rev-vdW-DF2//r2SCAN+rVV10 predicts that the reaction Ru(tmm)(CO)3 → Ru(tmm)(CO)2* + CO (Ru(tmm)(CO)3 = tricarbonyl(trimethylenemethane)ruthenium) at a full inhibitor layer of 3-hexyne (bound by hexyne + H* → C6H11*; 2.8 per nm²), less one molecule per cell, on Co native oxide surface model: wurtzite CoO(0001), 5.7 OH/nm², all bridging (simulation cell cross-section 1.40 nm²) (remark: not checked against measurements; an unconfirmed saddle; this method nearly closes the oxide's gap) has a transition-state energy referenced to the reactants at infinite separation of 1.04 eV, an activation energy from the adsorbed state of 1.52 eV and a transition-state destabilization by the inhibitor (positive if raised), inhibited minus uninhibited surface at their respective best sites of 0.14 eV.

HSE06-D3(BJ)//r2SCAN+rVV10 predicts that the reaction Ru(tmm)(CO)2* + H2 → Ru(tmm)(CO)2(H2) (which leaves the surface) on amorphous HfO2 with 6.7 OH per nm², carrying the product of Ru(tmm)(CO)3 → Ru(tmm)(CO)2* + CO (simulation cell cross-section 1.19 nm²) (remark: not checked against measurements; one patch of a glass that a learned potential made; the reference surface relaxed to a lower form) has a transition-state energy referenced to the reactants at infinite separation of 0.50 eV, a ΔE_rxn (separated reactants → adsorbed products) of -0.21 eV, a ΔE, separated reactants → separated products of 0.61 eV and a desorption energy of the gaseous by-product of 0.83 eV.

rev-vdW-DF2//r2SCAN+rVV10 gives the reaction [C5H7O2]* + Ru(cymene)(chd) → [C5H7O2]Ru(cymene)* + chd (Ru(cymene)(chd) = (1,3-cyclohexadiene)(p-cymene)ruthenium) at a full inhibitor layer of acetylacetone (enol) (bound by Hacac → C5H7O2* + ½ H2; 3.4 per nm²), less one molecule per cell, on bare TiN(100) (1.78 nm² cell) (remark: not checked against measurements; a higher saddle may lie on the way; from a constrained structure, not a true saddle) a transition-state energy referenced to the reactants at infinite separation of 2.45 eV.

optB88-vdW//r2SCAN+rVV10 gives the reaction [C7H17NO2Si]H* + Hf(NMe2)4 → [C7H17NO2Si]Hf(NMe2)3* + HNMe2 (Hf(NMe2)4 = tetrakis(dimethylamido)hafnium) at a full inhibitor layer of (3-aminopropyl)triethoxysilane (bound by APTES → SiC7H18NO2* + C2H5O*; 1.3 per nm²) on bare W(110) surface (simulation cell cross-section 1.48 nm²) (remark: not checked against measurements; the reference layer relaxed to a lower form) a transition-state energy referenced to the reactants at infinite separation of -0.06 eV, a ΔE_rxn (separated reactants → adsorbed products) of -0.69 eV and a ΔE, separated reactants → separated products of 0.02 eV.

HSE06-D3(BJ)//r2SCAN+rVV10 gives the reaction N-H* + Hf(NMe2)4 → N-Hf(NMe2)3* + HNMe2 (Hf(NMe2)4 = tetrakis(dimethylamido)hafnium) at a full inhibitor layer of (3-aminopropyl)triethoxysilane (bound by APTES → SiC9H22NO3* + H*; 1.7 per nm²), less one molecule per cell, on amorphous Si3N4 with 4.3×10¹⁴ cm⁻² NH2 and 4.3×10¹⁴ cm⁻² NH (simulation cell cross-section 1.16 nm²) (remark: not checked against measurements; its edge-sharing tetrahedra may be unusually reactive; one patch of a glass that a learned potential made; the slab has a lower form) a transition-state energy referenced to the reactants at infinite separation of -0.74 eV, an activation energy from the adsorbed state of 0.28 eV, a transition-state destabilization by the inhibitor (positive if raised), inhibited minus uninhibited surface at their respective best sites of 0.19 eV, a ΔE_rxn (separated reactants → adsorbed products) of -0.93 eV and a ΔE, separated reactants → separated products of -1.23 eV.

rev-vdW-DF2//r2SCAN+rVV10 gives the reaction Ru(tmm)(CO)3 → Ru(tmm)(CO)2* + CO* (Ru(tmm)(CO)3 = tricarbonyl(trimethylenemethane)ruthenium) at a full inhibitor layer of (dimethylamino)trimethylsilane (bound by SiMe3(NMe2) → SiC4H12N* + CH3*; 1.1 per nm²) on clean WC(0001) (W-terminated) (simulation cell cross-section 0.88 nm²) (remark: not checked against measurements) a transition-state energy referenced to the reactants at infinite separation of -3.20 eV, an activation energy from the adsorbed state of 0.15 eV, a transition-state destabilization by the inhibitor (positive if raised), inhibited minus uninhibited surface at their respective best sites of 2.27 eV and a ΔE_rxn (separated reactants → adsorbed products) of -3.61 eV.

r2SCAN+rVV10 gives the reaction O-[C3H9Si]* + Ir(MeCp)(chd) → O-Ir(chd)* + [C3H9Si]MeCp (Ir(MeCp)(chd) = (1,3-cyclohexadiene)(methylcyclopentadienyl)iridium) at a full inhibitor layer of (dimethylamino)trimethylsilane (bound by SiMe3(NMe2) + H* → SiC3H9* + C2H7N; 2.8 per nm²), less one molecule per cell, on a-SiO2 with a surface OH coverage of 4.1 per nm² (simulation cell cross-section 1.45 nm²) (remark: not checked against measurements; from a constrained structure, not a true saddle; one patch of a glass that a learned potential made; the slab has a lower form) a transition-state energy referenced to the reactants at infinite separation of 2.72 eV and an activation energy from the adsorbed state of 3.43 eV.

r2SCAN+rVV10 gives the reaction [C5H5N]* + Ru(tmm)(CO)3 → [C5H5N]Ru(tmm)(CO)2* + CO (Ru(tmm)(CO)3 = tricarbonyl(trimethylenemethane)ruthenium) at a full inhibitor layer of pyridine (bound by pyridine → pyridine*; 1.9 per nm²) on amorphous RuO2 film on Ru(0001) bearing 3.8 OH/nm² (model of the native oxide on Ru) (simulation cell cross-section 1.57 nm²) (remark: not checked against measurements; from a constrained structure, not a true saddle; one patch of a glass that a learned potential made; other bonds change too; the reference layer relaxed to a lower form; the true top may be higher) a transition-state energy referenced to the reactants at infinite separation of 1.84 eV and an activation energy from the adsorbed state of 2.92 eV.

r2SCAN+rVV10 gives the reaction Al(iBu)3 → C12H26Al* + H* (by C-H scission; Al(iBu)3 = triisobutylaluminium) at a full inhibitor layer of butanethiol (bound by BuSH → C4H9S* + ½ H2; 5.7 per nm²) on bare Ru(0001) (1.57 nm² cell) (remark: not checked against measurements; from a constrained structure, not a true saddle; the inhibitors move aside, over an unknown barrier) a transition-state energy referenced to the reactants at infinite separation of 2.87 eV, an activation energy from the adsorbed state of 3.57 eV and a transition-state destabilization by the inhibitor (positive if raised), inhibited minus uninhibited surface at their respective best sites of 5.62 eV.

optB88-vdW//r2SCAN+rVV10 gives the reaction Ru(dmbd)(CO)3 → C9H9O3Ru* + H* (by C-H scission; Ru(dmbd)(CO)3 = tricarbonyl(2,3-dimethylbutadiene)ruthenium) on clean NiAl(110) (simulation cell cross-section 0.92 nm²) (remark: r2SCAN+rVV10 missed its lab check on barriers; other bonds change too) a transition-state energy referenced to the reactants at infinite separation of -0.07 eV.

optB88-vdW//r2SCAN+rVV10 predicts that the reaction ZnEt2 → ZnEt* + Et* (ZnEt2 = diethylzinc) at a full inhibitor layer of butanethiol (bound by BuSH → C4H9S* + ½ H2; 5.9 per nm²), less one molecule per cell, on bare Mo(110) surface (simulation cell cross-section 1.54 nm²) (remark: not checked against measurements; the top may be a constrained point on the way into the layer) has a transition-state energy referenced to the reactants at infinite separation of 0.03 eV and a transition-state destabilization by the inhibitor (positive if raised), inhibited minus uninhibited surface at their respective best sites of 1.70 eV.

r2SCAN+rVV10 predicts that the reaction O-H* + HfCl4 → O-HfCl3* + HCl at a full inhibitor layer of aniline (bound by aniline + OH* → C6H6N* + H2O; 3.3 per nm²), less one molecule per cell, on hydroxylated hexagonal La2O3(0001), with 10.0 OH per nm² (1.20 nm² cell) (remark: not checked against measurements; from a constrained structure, not a true saddle; the slab has a lower form; the surface has many forms, and lower ones may exist; the true top may be higher) has a transition-state energy referenced to the reactants at infinite separation of -1.16 eV, an activation energy from the adsorbed state of 0.58 eV and a transition-state destabilization by the inhibitor (positive if raised), inhibited minus uninhibited surface at their respective best sites of 1.32 eV.

r2SCAN+rVV10 predicts that the reaction Hf(NMe2)4 → C8H23HfN4* + H* (by C-H scission, with the H going to the surface's N; Hf(NMe2)4 = tetrakis(dimethylamido)hafnium) on clean c-TaN(100), distorted (simulation cell cross-section 1.54 nm²) (remark: this method missed its lab check on barriers; the ideal slab's distortion is peculiar to this cell) has a transition-state energy referenced to the reactants at infinite separation of -2.91 eV.

r2SCAN+rVV10 gives the reaction AlH3(NMe3) → AlH2(NMe3)* + H* (AlH3(NMe3) = trihydrido(trimethylamine)aluminium) at a full inhibitor layer of butanethiol (bound by BuSH → C4H9S* + ½ H2; 6.1 per nm²) on bare Cu(111) surface (simulation cell cross-section 1.48 nm²) (remark: not checked against measurements; a surface atom is drawn up, over an unknown barrier; from a constrained structure, not a true saddle) a transition-state energy referenced to the reactants at infinite separation of 3.20 eV and an activation energy from the adsorbed state of 3.44 eV.

rev-vdW-DF2//r2SCAN+rVV10 predicts that the reaction O-H* + MoOCl4 → O-MoOCl3* + HCl on Si0.5Ge0.5(100) whose mixed Si-Ge dimers bear OH on Si and H on Ge, on alternating sides of the row (simulation cell cross-section 1.22 nm²) (remark: r2SCAN+rVV10 missed its lab check on barriers; one random arrangement of the alloy) has a transition-state energy referenced to the reactants at infinite separation of -0.86 eV.

optB88-vdW//r2SCAN+rVV10 predicts that the reaction O-H* + Ru(EtCp)2 → O-Ru(EtCp)* + EtCpH (Ru(EtCp)2 = bis(ethylcyclopentadienyl)ruthenium) at a full inhibitor layer of butanethiol (bound by BuSH + OH* → C4H9S* + H2O; 4.1 per nm²), less one molecule per cell, on model native oxide of Mo: a-MoO3, 4.1 OH nm⁻² (simulation cell cross-section 1.46 nm²) (remark: not checked against measurements; a spectator ligand has slipped on or left its metal; from a constrained structure, not a true saddle; one patch of a glass that a learned potential made) has a transition-state energy referenced to the reactants at infinite separation of 0.61 eV, an activation energy from the adsorbed state of 1.98 eV and a transition-state destabilization by the inhibitor (positive if raised), inhibited minus uninhibited surface at their respective best sites of 0.97 eV.

rev-vdW-DF2//r2SCAN+rVV10 predicts that the reaction [C6H5N]H* + MoO2(acac)2 → [C6H5N]MoO2(acac)* + Hacac (MoO2(acac)2 = bis(acetylacetonato)dioxomolybdenum) at a full inhibitor layer of aniline (bound by aniline + OH* → C6H6N* + H2O; 4.5 per nm²) on a-Al2O3 with a surface OH coverage of 7.2 per nm² (simulation cell cross-section 1.11 nm²) (remark: not checked against measurements; from a constrained structure, not a true saddle; one patch of a glass that a learned potential made; the slab has a lower form) has a transition-state energy referenced to the reactants at infinite separation of 4.10 eV.

rev-vdW-DF2//r2SCAN+rVV10 gives the reaction O-H* + HfCl4 → O-HfCl3* + HCl at a full inhibitor layer of (dimethylamino)trimethylsilane (bound by SiMe3(NMe2) + H* → SiC3H9* + C2H7N; 3.4 per nm²), less one molecule per cell, on Si(100)(2×1) saturated with one OH/H pair per dimer (all OH on one side of the row) (simulation cell cross-section 1.18 nm²) (remark: not checked against measurements; from a constrained structure, not a true saddle) a transition-state energy referenced to the reactants at infinite separation of 0.15 eV, an activation energy from the adsorbed state of 0.96 eV and a transition-state destabilization by the inhibitor (positive if raised), inhibited minus uninhibited surface at their respective best sites of 0.59 eV.

HSE06-D3(BJ)//r2SCAN+rVV10 gives the reaction O-[C3H9Si]* + HfCl4 → O-HfCl3* + [C3H9Si]Cl at a full inhibitor layer of (dimethylamino)trimethylsilane (bound by SiMe3(NMe2) + H* → SiC3H9* + C2H7N; 2.3 per nm²) on hydroxylated rutile SnO2(110) (4.7 terminal and 4.7 bridging OH per nm²) (simulation cell cross-section 1.29 nm²) (remark: not checked against measurements; sensitive to the slab's thickness; the top may be a constrained point on the way into the layer) a transition-state energy referenced to the reactants at infinite separation of 0.87 eV.

optB88-vdW//r2SCAN+rVV10 gives the reaction MoCl5 → MoCl5* (between the inhibitors) at a full inhibitor layer of butylphosphonic acid (bound by BuPO3H2 → PC4H10O3* + ½ H2; 5.4 per nm²), less one molecule per cell, on bare Co(0001) surface (simulation cell cross-section 1.47 nm²) (remark: not checked against measurements; the inhibitors move aside, over an unknown barrier; the top may be a constrained point on the way into the layer) a transition-state energy referenced to the reactants at infinite separation of -0.03 eV.

r2SCAN+rVV10 gives the reaction Hf(NMe2)4 → Hf(NMe2)3* + NMe2* (Hf(NMe2)4 = tetrakis(dimethylamido)hafnium) at a full inhibitor layer of aniline (bound by aniline → C6H6N* + H*; 3.6 per nm²) on pristine Si–Co–Si trilayer-terminated CoSi2(111) (simulation cell cross-section 1.10 nm²) (remark: not checked against measurements; a surface atom is drawn up, over an unknown barrier; from a constrained structure, not a true saddle) a transition-state energy referenced to the reactants at infinite separation of 2.60 eV, an activation energy from the adsorbed state of 3.36 eV and a transition-state destabilization by the inhibitor (positive if raised), inhibited minus uninhibited surface at their respective best sites of 5.91 eV.

ωB97M-V//r2SCAN+rVV10 predicts that the reaction O-H* + HfCl4 → O-HfCl3* + HCl at a full inhibitor layer of butanethiol (bound by BuSH + OH* → C4H9S* + H2O; 5.5 per nm²), less one molecule per cell, on hydroxylated wurtzite ZnO(0001) (5.6 bridging OH/nm²) (simulation cell cross-section 1.44 nm²) (remark: not checked against measurements; from a constrained structure, not a true saddle; the polar slab has an unscreened field; the top may be a constrained point on the way into the layer) has a transition-state energy referenced to the reactants at infinite separation of -0.45 eV and a transition-state destabilization by the inhibitor (positive if raised), inhibited minus uninhibited surface at their respective best sites of 2.46 eV.

rev-vdW-DF2//r2SCAN+rVV10 gives the reaction [C5H4N]* + MoCl5 → Cl* + [C5H4N]MoCl4* at a full inhibitor layer of pyridine (bound by pyridine → C5H4N* + ½ H2; 4.2 per nm²) on bare Pt(111) surface (simulation cell cross-section 1.67 nm²) (remark: not checked against measurements; from a constrained structure, not a true saddle) a transition-state energy referenced to the reactants at infinite separation of -0.16 eV.